Computed values

At the r2SCAN level, TaHgS2 (P6_3/mmc, no. 194) shows a net spin moment of 0.00 Bohr magnetons per atom.

At the r2SCAN level, Mn4LuGe2 (P4_2/mnm, no. 136) shows a net spin moment of 0.00 Bohr magnetons per atom.

According to r²SCAN+rVV10, Mg2ZrI6 (P21/m) has a net spin moment of 0.00 Bohr magnetons per atom.

At the r²SCAN+U level, NiFr3Cl5 (P2_1/m, no. 11) shows a net spin moment of 0.00 Bohr magnetons per atom.

According to r²SCAN+U, CrB3O6 (P6_3/mmc, no. 194) has a net spin moment of 0.00 Bohr magnetons per atom.

According to r2SCAN, Sn2GaBa (P4/nmm, no. 129) has a net spin moment of 0.00 Bohr magnetons per atom.

According to r²SCAN+rVV10, Gd2SeBr2 (R-3m, no. 166) has a net spin moment of 0.00 Bohr magnetons per atom.

At the PBE level, VBeGe (Pnma) shows a net spin moment of 0.00 Bohr magnetons per atom.

According to PBE, CaWN2 (P63/mmc) has a net spin moment of 0.00 Bohr magnetons per atom.

At the r2SCAN level, alpha-TaBiO4 shows a net spin moment of 0.00 Bohr magnetons per atom.

According to r²SCAN+D4, BiBr3 (R-3c, no. 167) has a net spin moment of 0.00 Bohr magnetons per atom.

According to r2SCAN, Y2Pb2O7 (Fd-3m, no. 227) has a net spin moment of 0.00 Bohr magnetons per atom.